First-principles data

At the r²SCAN+rVV10 level, a single O atom adsorbed on Al(110) shows a closest Al separation at the diffusion saddle point (lowest-barrier hop) of 1.79 Å, a perpendicular height at the transition state for the most favourable hop, referenced to the clean surface's highest atom of 0.35 Å, a Bader charge at the transition state of the lowest-barrier hop of -1.77 e and a Hirshfeld spin moment (absolute value) of the diffusing adatom at the top of the lowest hopping barrier of 0.00 Bohr magnetons.